La4IrO7 (C2/m), -4.5% uniaxial strain along [010]; SevenNet-0 (machine-learned potential); elastic strain energy 15.36 meV atom⁻¹; uniaxial stress (tension positive) -7.192 GPa
Cu2CdHfSe4 (I-42m), uniaxially strained by -0.5% along [001]; DFT (PBEsol); elastic strain energy 0.086 meV atom⁻¹; uniaxial stress (tension positive) -0.164 GPa
HfPdSi (Pnma), +3% biaxial strain in the (001) plane; PET-MAD-S 1.6 (machine-learned potential); elastic strain energy 25.77 meV atom⁻¹; mean in-plane stress σ∥ (positive = tensile) 8.304 GPa
In3GaAs4 (Amm2), +3% biaxial strain in the (001) plane; DFT (r2SCAN); elastic strain energy 15.18 meV atom⁻¹; mean in-plane stress σ∥ (positive = tensile) 2.759 GPa
ZrTiSnS6 (R3), ε_biax = +2% in the (0001) plane, all other strains zero; rev-vdW-DF2; elastic strain energy 7.449 meV atom⁻¹; mean in-plane stress σ∥ (positive = tensile) 2.782 GPa
PdHF6 (C2/m), biaxially strained by -0.75% in the (001) plane; r2SCAN+D3(BJ); elastic strain energy 0.690 meV atom⁻¹; mean in-plane stress σ∥ (positive = tensile) -0.359 GPa
Ca2H3Br (P-3m1), uniaxially strained by -0.8% along [0001]; PET-OMat-S (machine-learned potential); elastic strain energy 0.280 meV atom⁻¹; uniaxial stress (tension positive) -0.695 GPa
SrRhIrGe2 (I-4m2), +1.5% biaxial strain in the (110) plane, other dimensions held; PET-MAD-S 1.6 (machine-learned potential); elastic strain energy 5.178 meV atom⁻¹; mean in-plane stress σ∥ (positive = tensile) 2.787 GPa
zinc-blende beryllium telluride, uniaxially strained by -1.2% along [110]; PET-MAD-S 1.6 (machine-learned potential); elastic strain energy 0.971 meV atom⁻¹; uniaxial stress (tension positive) -1.185 GPa
Sc6S2OSe6 (Imm2), biaxially strained by -2.4% in the (001) plane; DFT (PBEsol); elastic strain energy 2.792 meV atom⁻¹; mean in-plane stress σ∥ (positive = tensile) -0.648 GPa
PbMgSe2 (Pmmn), strained +4.5% in shear between [010] and [100]; rev-vdW-DF2; elastic strain energy 7.206 meV atom⁻¹; shearing stress 1.767 GPa
Ruddlesden–Popper Li2SrNb2O7 (I4/mmm), ε_biax = +1% in the (001) plane, all other strains zero; PET-MAD-S 1.6 (machine-learned potential); elastic strain energy 2.877 meV atom⁻¹; mean in-plane stress σ∥ (positive = tensile) 3.837 GPa
Ti3SnO8 (P2), +1.5% [100] uniaxial strain, lateral dimensions fixed; PET-OMat-S (machine-learned potential); elastic strain energy 2.059 meV atom⁻¹; uniaxial stress (tension positive) 4.009 GPa
Y4Au3Zn (P4/mmm), biaxially strained by -2% in the (001) plane; DFT (r2SCAN) (remark: doubtful); elastic strain energy 7.852 meV atom⁻¹
ordered Ge0.875Si0.125 (P-4m2), biaxially strained by -1.6% in the (001) plane; MACE-MPA-0 (machine-learned potential); elastic strain energy 4.404 meV atom⁻¹; mean in-plane stress σ∥ (positive = tensile) -1.948 GPa
TaMoReSe6 (Cm), strained +0.75% in shear between [001] and [010]; rev-vdW-DF2; elastic strain energy 0.143 meV atom⁻¹; shearing stress 0.302 GPa
La2CdPtO6 (R-3), -1.2% uniaxial strain along [1-100]; DFT (PBEsol); elastic strain energy 0.655 meV atom⁻¹; uniaxial stress (tension positive) -1.157 GPa
TiNb2Mo3 (Cmmm), biaxially strained by +1.5% in the (010) plane; PET-MAD-S 1.6 (machine-learned potential); elastic strain energy 4.399 meV atom⁻¹; mean in-plane stress σ∥ (positive = tensile) 2.834 GPa
HfTi2Te6 (P-31m), ε_biax = +2.4% in the (0001) plane, all other strains zero; rev-vdW-DF2; elastic strain energy 8.775 meV atom⁻¹; mean in-plane stress σ∥ (positive = tensile) 2.183 GPa
Y3GaO6 (Cmc21), biaxially strained by +2% in the (001) plane; DFT (PBEsol); elastic strain energy 8.254 meV atom⁻¹; mean in-plane stress σ∥ (positive = tensile) 5.112 GPa
InB3N4 (Amm2), +1.5% biaxial strain in the (010) plane, other dimensions held; GFN1-xTB (tight binding) (remark: doubtful: it relaxed to a cell whose proportions differ from the given one's by over 8%); elastic strain energy 8.162 meV atom⁻¹; mean in-plane stress σ∥ (positive = tensile) 7.019 GPa
ReSTe (F-43m), biaxially strained by +2% in the (111) plane; PET-OMat-S (machine-learned potential); elastic strain energy 8.167 meV atom⁻¹; mean in-plane stress σ∥ (positive = tensile) 2.952 GPa
ordered In0.8Ga0.2Sb (I-4), strained +4.5% in shear between [001] and [100]; CHGNet 0.3.0+D3(BJ) (machine-learned potential); elastic strain energy -1.481 meV atom⁻¹; shearing stress -0.095 GPa
orthorhombic-II hafnium dioxide, biaxially strained by -3% in the (001) plane; DFT (r2SCAN); elastic strain energy 28.78 meV atom⁻¹; mean in-plane stress σ∥ (positive = tensile) -16.16 GPa